First-principles data

DFT (PBE) gives Zr<sub>2</sub>SbI<sub>2</sub> (P-3m1) a volume per atom of 33.9 Å^3/atom.
r²SCAN+rVV10 predicts that MgS2 (Pa-3) has a volume per atom of 18.8 Å^3/atom.